Mn2FeV3(PO4)6 (space group No. 1) by r²SCAN+U -> elastic modulus c44 65.0 GPa, elastic modulus c55 58.0 GPa, elastic modulus c66 60.0 GPa, elastic modulus c14 1.6 GPa, elastic modulus c15 -3.0 GPa, elastic modulus c16 0.7 GPa
Ca-Au-Pb compound Ca2Au2Pb (space group No. 127) by r2SCAN meta-GGA -> elastic modulus c11 82.4 GPa, elastic modulus c12 45.8 GPa, elastic modulus c13 43.4 GPa, elastic modulus c33 66.1 GPa, elastic modulus c44 29.8 GPa, elastic modulus c66 24.9 GPa